Crystal & Symmetry & System & Theory & Calculated band-gap energy [eV] \\
\hline
Mg$_{2}$PbSiSb$_{4}$ & I$\bar{4}$, tetragonal & ε$_{biax}$ = -1.6% in the (001) plane & HSE06 & 0.60 \\
NbVF6 & I4/mmm & - & r²SCAN & 0.56 \\
Rh3Ir & Pm-3m & - & optB86b-vdW & 0.00 \\
LiLuC$_{2}$O$_{6}$ & R$\bar{3}$, rhombohedral & uniaxial strain ∥ [0001]: +2.4% & CAM-B3LYP & 9.92 \\
Zn7Se5Te2 & R3m & - & HSEsol & 1.38 \\
CaPdZn & Imma & - & HSE06 & 0.00 \\
W$_{2}$Ru$_{2}$CN & Imm2, orthorhombic & in the unit cell of Ti$_{2}$Ru$_{2}$CN & HSE06 & 0.00 \\
scheelite SrWO$_{4}$ & I4$_{1}$/a, tetragonal & - & r2SCANh & 5.70 \\
Ca$_{2}$In$_{3}$GaTe$_{8}$ & Pm, monoclinic & - & HSE06 & 1.41 \\
Ag4TeS7 & P1 & +1.2% biaxial strain in the (001) plane & LDA & 1.04 \\
HfAg$_{2}$Zn & Fm$\bar{3}$m, cubic & - & PBEsol & 0.00 \\
Mn$_{2}$Fe$_{2}$Ni & I4mm, tetragonal & - & LDA & 0.00 \\
Ca$_{2}$MgNAs & P4/mmm, tetragonal & - & LDA+SOC & 0.00 \\
cubic CdO$_{2}$ & Pa$\bar{3}$, cubic & - & DSH & 4.39 \\
Mg$_{2}$SnGeN$_{4}$ & I$\bar{4}$, tetragonal & - & B3LYP & 3.28 \\
MgCdO$_{2}$ & R$\bar{3}$m, rhombohedral & ε$_{biax}$ = +1% in the (0001) plane & HSE06 & 2.83 \\
ZrTiGe$_{2}$O$_{8}$ & Immm, orthorhombic & - & HSE06 & 3.07 \\
SnB$_{2}$TiO$_{6}$ & R$\bar{3}$, rhombohedral & ε$_{biax}$ = +1.6% in the (11$\bar{2}$0) plane & r2SCAN+rVV10 & 2.20 \\
Pb4Cd2SnTe7 & R3m & - & HSE06 & 0.36 \\
NbOClBr$_{2}$ & C2, monoclinic & uniaxial strain ∥ [100]: -0.8% & TASK & 2.71 \\
ScAl3N4 & Amm2 & +1% biaxial strain in the (010) plane & HSE06 & 4.14 \\
Ir$_{2}$AuZn$_{3}$ & Cmmm, orthorhombic & - & HISS & 0.00 \\
Ca$_{3}$CdF$_{4}$Cl$_{4}$ & Pm, monoclinic & - & LC-ωPBE & 11.25 \\
In$_{2}$MnZnF$_{6}$ & Fm$\bar{3}$m, cubic & ε$_{biax}$ = -2% in the (110) plane & HSE06 & 3.63 \\
HfPtSi & F$\bar{4}$3m, cubic & at 7.5 gigapascals & HSE06 & 1.93 \\
ScInN$_{2}$ & R3m, rhombohedral & uniaxially strained by +1.5% along [0001], zero transverse strain & GW (G0W0 from HSE06) & 2.31 \\
In2Ga2PAs3 & Fmm2 & - & DD-RSH-CAM & 0.85 \\
Y$_{2}$ZnSnN$_{4}$ & Pm, monoclinic & - & HSEsol & 1.09 \\
AsP$_{3}$O$_{4}$F$_{4}$ & P1, triclinic & - & optB86b-vdW & 3.78 \\
Ta$_{3}$Tl & P4/mmm, tetragonal & at 3 gigapascals & r2SCAN+rVV10+SOC & 0.00 \\
ScZn$_{4}$Al & F$\bar{4}$3m, cubic & - & LDA & 0.00 \\
In$_{4}$S$_{4}$TeSe & Imm2, orthorhombic & - & PBEsol & 1.49 \\